Simulation summary

According to SevenNet-0+D3(BJ) (machine-learned potential), hafnium substituting for scandium (14-fold site) in PdSc2 [#227] (1 in 16) has a substitution energy of 0.5 eV.
At the r2SCAN+rVV10 level, Sr4GeS5 [I4] (remark: doubtful: the cell's symmetry or starting geometry may have kept it from a lower structure) shows a calculated widest gap near the Fermi level of 2.691 eV and a calculated gap between filled and empty levels of 2.691 eV.
At the r2SCAN+SOC level, potassium substituting for barium in BaCaNi2Si2 [#99] (1 in 4) shows a density of states within about 0.4 eV of the Fermi level of 0.663 states/eV per atom.
According to r²SCAN, the (1 0 0) face of AgFrS [#63] (10.7 Å film) has a mean distance to the nearest neighbour of 2.780 Å, a distance between the film's outermost nuclei of 7.248 Å and a shortest distance between two atoms of 2.362 Å.
At the HSE06 level, the (1 1 0) face of Pd2TiZn3 [#99] (4.5 Å film) (remark: doubtful) shows a spin polarisation near the Fermi level of -7.67 %.
According to r²SCAN, GaN3Zr4 [#194] has a lattice constant a of 3.248 Å and a lattice constant c of 24.64 Å.
At the SCAN+rVV10 level, a neutral Ga-on-Sn antisite in Ga6AlSn [P4/mmm] (32-atom cell, from the pure elements) (remark: doubtful: it includes the strain energy of another functional's geometry) shows a formation energy of -0.1 eV.
At the N12 level, the (1 0 0) face of Fe2NpSi2 [#139] (3.9 Å film) shows a net magnetic moment of 0.2 μB/atom.
According to PBEsol, Bi2FeHf3Zr3 [#157] has a density of states within about 0.4 eV of the Fermi level of 0.912 states/eV per atom.
According to HSE06, Br4Cl4LiMn2Na3 [#6] has a bulk modulus of 16 GPa.
At the PBEsol level, zirconium substituting for calcium in CaNbRh [#129] (1 in 8) shows a substitution energy of 0.6 eV.
At the r²SCAN level, AsSc3Te [#11] shows a shortest distance between two atoms of 2.686 Å.
According to PBEsol, the (0 0 1) face of potassium hexafluoroantimonate [#225] (4.5 Å film) has a mean distance to the nearest neighbour of 1.994 Å, a distance between the film's outermost nuclei of 3.778 Å and a shortest distance between two atoms of 1.889 Å.
According to HSE06, a (11-20) film of Zr4CSb2As (about 7 Å thick, with P for the outermost Sb) has a density of states within about 0.2 eV of the Fermi level of 0.520 states/eV per atom.
At the r²SCAN level, a neutral cobalt antisite on the iridium site (next to 8 Ir and 5 Si) in CoIr3Si2 [#26] (24-atom cell) shows a mean outward shift of the defect site's first shell of neighbours of -0.028 Å and a largest shift of a host atom of 0.113 Å.
According to PBEsol, CoNi6Ti [#123] has a lattice constant a of 4.968 Å, a lattice constant c of 3.514 Å, a density of 8.787 g/cm³, a mean distance to the nearest neighbour of 2.454 Å and a mean distance from Ti to its 12 nearest neighbours of 2.502 Å.
According to PBEsol+DMFT, a freestanding sheet of vanadium(III) chloride [#12] (2 layers) has a largest lasting moment of a d shell in the paramagnet of 2.019 μB and a largest instantaneous moment of a d shell of 2.252 μB.
According to r²SCAN, the (100) surface of Ag3Zn4Al4 [P-1] (14.1 Å film) has a surface energy of 1.1 J/m2.
At the vdW-DF-cx level, nickel substituting for lithium in beta-LiPb [#221] (12.5% Ni) (remark: doubtful) shows a density of states within about 0.4 eV of the Fermi level of 0.446 states/eV per atom.
According to PBEsol, the (11-20) surface of Hf2PdP2 [P63/mmc] (7.8 Å film) has a work function of 4.4 eV.
At the r2SCAN+SOC level, gallium substituting for platinum in A15 Mo3Pt (1 in 8) shows a density of states within about 0.4 eV of the Fermi level of 0.903 states/eV per atom.
According to vdW-DF3-opt2, Ba3BiO [#221] (remark: doubtful) has a density of states within about 0.4 eV of the Fermi level of 0.633 states/eV per atom.
According to LDA, Co3Al4 [R-3m] (remark: doubtful: it includes the strain energy of another functional's geometry) has a formation energy of -0.5 eV/atom.
At the r²SCAN level, a neutral vacant nitrogen site in C6Cs2FeN6Ni [#225] (32-atom cell) shows a mean outward shift of the defect site's first shell of neighbours of -0.032 Å and a largest shift of a host atom of 0.246 Å.
At the r²SCAN level, the (110) surface of IrGeP [Pmn21] (10.1 Å film) shows a mean distance to the nearest neighbour of 2.327 Å, a distance between the film's outermost nuclei of 8.640 Å and a shortest distance between two atoms of 2.237 Å.
According to HISS, nitrogen substituting for oxygen in calcium titanate [#148] (1 in 24) has a calculated widest gap near the Fermi level of 3.358 eV, a calculated gap between filled and empty levels of 3.358 eV, a net spin moment of the cell of 1 μB and a largest spin moment on one atom of 0.701 μB. Experiment gives undoped CaTiO3 (Pnma) a band gap of 3.4 eV (ceramic, approximate).
At the LDA level, the (1 0 0) face of sodium zinc arsenate [#82] (5.1 Å film) shows an ionization energy of 6.2 eV.
According to r²SCAN, a neutral interstitial hydrogen atom in GdKTe2 [#166] (28-atom cell) (remark: doubtful: the run may have ended in a false, metastable or unconverged electronic or spin state) has a net spin moment of the cell of 50 μB.
According to HSE06, the (1 0 0) face of CuGaPt2 [#139] (9.9 Å film) has a calculated band gap of 0.0 eV.
At the LDA level, a neutral cobalt antisite on the palladium site in CoO3Pd [#148] (40-atom cell) shows a density of states within about 0.4 eV of the Fermi level of 0.715 states/eV per atom, a spin polarisation near the Fermi level of -7.11 %, a net spin moment of the cell of 2.531 μB and a largest spin moment on one atom of 2.160 μB.
At the r²SCAN level, a neutral vacant oxygen site (4-fold site) in O12V6W [#148] (38-atom cell) shows a density of states within about 0.4 eV of the Fermi level of 0.310 states/eV per atom, a spin polarisation near the Fermi level of 88.82 %, a net spin moment of the cell of 24 μB and a largest spin moment on one atom of 1.643 μB.
According to HSE06, H substituting for O in Li2O [Fm-3m] (1 in 16) (remark: doubtful: it includes the strain energy of another functional's geometry) has a substitution energy of 7.9 eV.